{"compound": "clean NiSi(010) (Pnma setting, b the shortest axis)", "system": "Ti atom (bonded to 4 O, and to 2 Ni of the surface) of intact adsorbed Ti(OMe)4, at a coverage of 0.89/nm²", "method": "PBEsol ΔSCF on r2SCAN+rVV10 geometries", "remark": "not checked against measurements; the thin slab distorts; the surface is metastable, as it has a lower form; partly dissociated, with a bond stretched by over 18%; less sure for a transition metal in a compound", "core-level Ti 2p3/2 binding-energy shift (relative to Ti bonded to 4 O in gaseous Ti(OMe)4, after adding the adsorbate-free surface's work function) [eV]": -2.18}
{"compound": "clean Si(001)-2×1", "system": "band of the symmetric Si-Cl stretch of Cl bonded to Si (mixed with the Ge-Si stretch of Si bonded to three Cl and Ge; one mode per cell) at the reacting site after the step SiHCl3(g) → SiCl3* + H* (at the two atoms of one dimer (bare Ge and bare Ge)), 2.4 nm² cell", "method": "rev-vdW-DF2", "remark": "the product may have lower forms", "average length of the stretching bonds [Å]": 2.072}
{"compound": "wurtzite GaN", "space_group": "P63mc", "system": "Ge on Ga's site next to In on Ga's site, charge +1, atom: N with 1 Ge at 1.86 Å, 2 Ga at 1.97 to 1.98 Å and 1 In at 2.14 Å, 1.9 Å from the defect", "method": "PBEsol ΔSCF on r2SCAN geometries", "remark": "such values missed their lab check", "N 1s XPS chemical shift relative to the defect-free host [eV]": 0.74}
{"compound": "clean Ag(111)", "system": "ordered monolayer of the phosphonic acid C12H11O3P (R-PO(OH)2 → RPO3H* + ½ H2, R = biphenyl-4-yl), molecules packed at 3.47 per nm², 1 to a cell", "method": "optB88-vdW on rev-vdW-DF2 geometries", "remark": "this kind of calculation missed its lab check; such changes were mostly too negative; noisy by about 0.05 eV", "ΔWF upon coating [eV]": -0.61}
{"compound": "amorphous form of InGaZnO4", "system": "In atom (bonded to 5 O; to 6 O without the defect; 2.57 Å from the defect) at interstitial H (charge +1; as a hydroxyl; nearest metals Zn at 2.6 Å, In at 2.6 Å, Ga at 2.6 Å, In at 2.7 Å and Zn at 2.8 Å)", "method": "r2SCAN", "remark": "such values missed their lab check, which had only other elements; a learned potential made the glass; includes a lasting rearrangement of the glass", "¹¹⁵In NQCC (C_Q) [MHz]": -229, "electric-field-gradient (EFG) asymmetry η": 0.61}
{"compound": "interstitial oxygen near the interface between amorphous HfO2 and the underlying amorphous InGaZn4O7", "system": "amorphous InGaZn4O7 side of interface 2, depth 5.1 Å, bound to 2 Ga and 2 Zn in the 0 charge state, 2 Ga and 2 Zn in the -2 state", "method": "TASK", "remark": "one site in one model; the glass itself may hold the carrier; the defect moves or rebonds away from this site; the same calculation in HSE06 missed its lab check", "thermodynamic charge-state transition energy (0/-2) measured from the valence band top of amorphous InGaZn4O7 [eV]": 0.66}
{"compound": "an adatom of F on free-standing monolayer WSe2 (2H) under 2% biaxial compression", "method": "r2SCAN+rVV10", "stable charge state at midgap Fermi level [e]": -1}
{"compound": "amorphous La2Si2O7 network", "system": "one H2O molecule, lowest-energy site in one cell, centered 2.14 Å from the nearest atom of the pristine glass, shortest contact H–O 1.52 Å", "method": "r2SCAN on r2SCAN+rVV10 geometries", "remark": "not checked against measurements; a learned potential made the glass; bonds of the glass change; for the intact gas, which may also react with the glass; a lower site may be missing", "solution energy E_sol (gas-phase reference, negative = bound) [eV]": -0.73}
{"compound": "SiH3N(CH3)2(ads) → SiH2N(CH3)2(ads) + H(ads) on Si-terminated CoSi2(111), CO-precovered at 3.6 nm⁻²", "system": "lateral cell area: 1.12 nm²", "method": "r2SCAN+rVV10//rev-vdW-DF2", "remark": "the same calculation in rev-vdW-DF2 missed its lab check on clean surfaces' barriers; any barrier to entering the layer is left out", "transition-state energy relative to the gas-phase reactant [eV]": -0.56}
{"compound": "bare Rh(111)", "system": "O atom (in C5H7O2; bonded to C, and to Rh of the surface) of the adsorbed product of the step Cu(acac)2 → Cu(acac)* + acac*, coverage 1.01 per nm²", "method": "r2SCAN ΔSCF on r2SCAN+rVV10 geometries", "remark": "not checked against measurements; the product may have lower forms", "O 1s BE shift from O with 2 bonded H neighbors in H2O vapor (WF of the adsorbate-free surface added) [eV]": -4.56, "O 1s binding-energy shift excluding final-state relaxation, with the pre-adsorption surface work function added (reference: O bonded to 2 H in gas-phase H2O) [eV]": 0.82, "final-state (FS) term of the O 1s CLS (ref. O bound to 2 H in H2O gas, adsorbate-free surface WF added) [eV]": -5.38}
{"compound": "wurtzite AlN", "system": "lithium at the aluminum position (Li_Al), net spin moment: 2 μB for charge 0, 1 μB for charge -1", "method": "HSE06", "remark": "the carrier changes its orbital on the way; from an extrapolated curve; such barriers missed their lab check, and real ones can be far lower", "classical hole capture barrier at charge -1 from the configuration coordinate diagram [eV]": 0.07}
{"compound": "Al substituting for Si at the coincidence interface of C54 TiSi2(001) with two sheets of graphene", "system": "substituting on the most open Si site, one solute atom per 0.59 nm², matched at 1:4 surface cells, rotated by 0.1°, graphene strained by -2.8% and -3.4%, with a the shortest axis and c the longest", "method": "r2SCAN+rVV10", "remark": "not checked against measurements; an idealized interface, with no sites tried inside the graphene", "ΔE_seg from a substitutional site in bulk TiSi2 (negative = attractive) [eV]": -0.23}
{"compound": "hydroxylated α-cristobalite SiO2(101) (single silanols, 4.9 OH/nm²)", "system": "band of the bend of OH bonded to Si (mixed with the Si-O stretch of OH bonded to Si; motion of the slab's own bonds; the lower in wavenumber of 2 such; 3 modes per cell) at the reacting site after the step O-HfCl3* + glycol → O-HfCl2(OCH2CH2OH)* + HCl (earlier: HfCl4 binds at O-H and loses Cl as HCl), A_cell = 1.6 nm²", "method": "rev-vdW-DF2", "remark": "such values missed their lab check in r2SCAN+rVV10; the product may have lower forms", "intensity-weighted band centre (harmonic) [cm⁻¹]": 851}
{"compound": "Al(CH3)3Cl(a) + WO2Cl(a) → Al(CH3)2Cl(a) + WO2(CH3)Cl(a) on a W(110) surface", "method": "optB88-vdW//rev-vdW-DF2", "remark": "this method puts whole depositions too far uphill; a bond is so stretched that an adsorbate may be little more than its pieces", "reaction energy with each species adsorbed separately [eV]": 0.07}
{"compound": "a-Ga-Zn-O (cation ratio Ga:Zn = 1:2)", "system": "O atom (bonded to 1 Ga and 3 Zn at 1.90 to 2.30 Å) (the lower in coupling of 2 such), defect-free, melt-quenched sample 5", "method": "r2SCAN with semicore states", "remark": "such values missed their lab check; a learned potential made the glass", "electric quadrupole coupling constant C_Q of the O-17 nucleus [MHz]": 2.39}
{"compound": "freestanding rutile-type GeO2 (P42/mnm) nanosheet with (110) faces and a thickness of 4 cation layers", "system": "(2×1) surface cell, 1 extra O in peroxide form per face per 36 Å²", "method": "PBEsol on r2SCAN+rVV10 geometries", "remark": "not checked against measurements", "surface energy per unit area (mean of both faces, relative to the crystal and free O2 at 0 K) [J m⁻²]": 1.49, "energy with respect to bulk rutile (P42/mnm) and gas-phase O2 at 0 K [meV per cation]": 416.3, "peroxide formation energy per added O, referenced to the clean slab and O2 (negative = exothermic) [eV]": 1.098, "magnitude of the vacuum-level step across the film [eV]": 0.00}
{"compound": "polar Pca2_1 ZrO2(001) slab between the (110) faces of two tungsten electrodes shorted together", "system": "8 cation planes thick, bcc W strained to fit the film, abrupt single-domain model, polarization counted from cubic fluorite, with 1/2 F added for each outermost cation at its top interface, polarized away from the top interface, planes counted from the interface that the polarization points away from", "method": "r2SCAN+rVV10", "remark": "not checked against measurements", "Bader charge averaged over the cations in cation plane 7 [e]": 2.67, "Bader charge averaged over the cations in cation plane 8 [e]": 2.27}
{"compound": "β-Si3N4(0001) surface with 6.0 F atoms and 6.0 NH groups per nm²", "system": "etch step (*N)2SiF2 + COF2(g) → (*N)SiF3 + *N(COF) (COF2 breaking the Si-N back bond; once the site has reacted with 1 HF; the site also has a dative bond to *NH2), 1.50 nm² slab model", "method": "r2SCAN+rVV10", "remark": "not checked against measurements; other bonds change too", "reaction energy E_rxn of product formation at the best site located, referenced to infinitely separated reactants [eV]": -0.50}
{"compound": "tetragonal lanthanum copper silicide LaCu2Si2", "space_group": "I4/mmm, no. 139", "method": "HSE06", "remark": "not checked against measurements", "a-axis ρ₀λ figure of merit in the constant-mean-free-path approximation [×10⁻¹⁶ Ω m²]": 16.3, "ρ₀λ product along c (constant mean free path approximation) [×10⁻¹⁶ Ω m²]": 13.5, "ρλ averaged over directions at constant λ [×10⁻¹⁶ Ω m²]": 15.2}
{"compound": "cubic In2O3", "system": "tellurium at the oxygen position (Te_O), net spin moment: 0 μB for charge +4, 1 μB for charge +3", "method": "DD-r2SCAN", "remark": "it has rearranged away from the named sites; one charge is never the lowest (negative U); the host also self-traps holes; such barriers missed their lab check, and real ones can be far lower", "classical hole capture barrier at charge +3 from the configuration coordinate diagram [eV]": 0.36}
{"compound": "amorphous GeSe2 network", "system": "reaction Ge-Se + H2O → Ge-OH + H-Se of one molecule with one Ge-Se bond, at a single typical bond 2.4 Å long, where the attacked germanium has 4 Ge–Se bonds and the leaving selenium has 2 Se–Ge bonds 101° apart, ahead of the molecule's arrival", "method": "r2SCAN+rVV10", "remark": "a learned potential made the glass", "atoms-in-molecules (AIM) charge on the Ge undergoing attack [e]": 0.99, "net atomic charge of the leaving Se from Bader analysis [e]": -0.55}
{"compound": "cubic ruthenium silicide RuSi", "space_group": "Pm-3m, no. 221", "system": "under uniaxial strain perpendicular to (100), in-plane lattice parameters fixed", "method": "r2SCAN", "remark": "run without spin, though a magnetic state lies lower at the highest stress; past the first instability in r2SCAN", "deformation energy ΔE at 48% strain in tension [meV atom⁻¹]": 1491.2, "deformation energy ΔE at 51% strain in tension [meV atom⁻¹]": 1600.9}
{"compound": "SiH3SiHSiH3 adsorbed on Co/Si-terminated CoSi(100) precovered with 1.9 ethylcyclopentadienyl groups per square nanometre", "system": "lateral cell area: 1.56 nm²", "method": "RPBE//rev-vdW-DF2", "remark": "the same calculation in rev-vdW-DF2 missed its lab check on clean surfaces", "formation energy ΔE_f with respect to gaseous SiH4 and H2 [eV]": -1.25}
{"compound": "hydrogen interstitial (H_i) in amorphous Sn-Zn oxide with Sn:Zn = 1:2", "system": "154-atom supercell, sample 1, E_F at the CBM, referenced to ½H2", "method": "r2SCAN", "remark": "a learned potential made the glass; not checked against measurements; the trap may ionise in a larger cell; includes a lasting rearrangement of the glass", "minimum E_form over sites (q = -1, hydroxyl next to 2 trapped electrons) [eV]": 0.07}